Simulation summary

Compound; Symmetry; System; Theory; Remark; Defect formation energy [eV]
tetragonal Cs3 H5 Pd1; P4/mbm, no. 127; neutral H vacancy (V_H) (6-fold site), 36-atom cell, chemical potentials of the pure elements; SevenNet-l3i5 (machine-learned potential); -; 0.08
monoclinic Cu1 O8 P2 Sr2; C2/m, no. 12; neutral O vacancy (V_O) (site 1 of 3), 26-atom cell, chemical potentials of the pure elements; r2SCAN+D3(BJ); "not the ground state; doubtful: it includes the strain energy of another functional's geometry"; 4.93
tetragonal Ir2 Pd1 Si2; P4/mbm, no. 127; neutral Ir vacancy (V_Ir), 40-atom cell, chemical potentials of the pure elements; PET-OMat-S (machine-learned potential); -; 1.13
hexagonal Al6 Ca1 Pd4; P-6m2, no. 187; neutral native Pd interstitial (Pd_i), 33-atom cell, chemical potentials of the pure elements; PBEsol; -; 0.30
orthorhombic ordered Ge0.1875Si0.8125; Pmm2, no. 25; neutral interstitial Li (Li_i), 32-atom supercell, Ge-rich conditions; AM05; doubtful: it includes the strain energy of another functional's geometry; 0.13
tetragonal Al1 Co2 Sb1 Ta2; I-42d, no. 122; neutral Co vacancy (V_Co), 24-atom cell, chemical potentials of the pure elements; PBEsol; -; 3.44
TaWSi4; C2/m; neutral Ta vacancy, 36-atom cell, from the pure elements; PBEsol; -; 4.33
monoclinic Ga3 In3 Se1 Te5; Cm, no. 8; neutral Ga vacancy (V_Ga) (site 3 of 3), 36-atom cell, chemical potentials of the pure elements; PET-MAD-S 1.6+D3(BJ) (machine-learned potential); -; 1.83